With r²SCAN+rVV10, we obtain for monoclinic Cs2Pd3Bi2 (C2/m) a magnetization M of 0.0 μB/atom.

Calculations on hexagonal Ca3(BO3)P (P63/mmc) with r²SCAN yield a magnetization M of 0.0 μB/atom.

With HSEsol, we obtain for tetragonal Al2SbAs (I-42d) a magnetization M of 0.0 μB/atom.

Calculations on SmI3·9H2O (Pmmn) with HSE06+D3 (remark: 4f moments left out) yield a magnetization M of 0.0 μB/atom.

With r²SCANh, we obtain for orthorhombic SnWO4 (Pnna) a magnetization M of 0.0 μB/atom.

With OFR2, we obtain for hexagonal YbHg2 (P6/mmm) a magnetization M of 0.0 μB/atom.

Calculations on orthorhombic GaSI (Pca21) with r²SCAN+rVV10 yield a magnetization M of 0.0 μB/atom.

With r²SCAN, we obtain for tetragonal Fe11Co5 (P4/mmm) a magnetization M of 2.4 μB/atom.